{"compound": "ZrTaWC3", "space_group": "P3m1", "method": "PET-MAD-S 1.6 (machine-learned potential)", "volume per atom [Å^3/atom]": 11.4}
{"compound": "PdCuCoSn", "space_group": "No. 156", "method": "PBEsol", "out-of-plane (c-axis) ρλ product [10⁻¹⁶ Ω m²]": 32.51}
{"compound": "Pd₂GeBi", "space_group": "No. 8", "system": "at p = 2.5 GPa", "method": "PBE", "electronic DOS in a window of about ±0.2 eV centered on the Fermi energy [states/eV per atom]": 0.342}
{"compound": "HfNbTi₂Si₄", "space_group": "No. 47", "system": "+1.6% (100) biaxial strain", "method": "PET-OMat-S (machine-learned potential)", "volume per atom [Å^3/atom]": 16.1}
{"compound": "cubic BaTiO₃", "space_group": "No. 221", "system": "+0.75% (001) biaxial strain", "method": "PET-MAD-S 1.6 (machine-learned potential)", "strain-induced change in total energy [meV/atom]": 1.446, "average in-plane stress (tensile positive) [GPa]": 2.396}
{"compound": "TiSi", "space_group": "No. 65", "method": "r2SCAN", "volume per atom [Å^3/atom]": 14.4}
{"compound": "Tl₆VNbO₈", "space_group": "No. 38", "system": "+1.6% (001) biaxial strain", "method": "PBE", "computed minimum direct band gap [eV]": 2.209}
{"compound": "Pb₂SSe", "system": "sheet, +1% uniaxial strain along the shortest lattice vector", "method": "vdW-DF-cx", "remark": "doubtful", "E_vac − E_CBM [eV]": 3.22}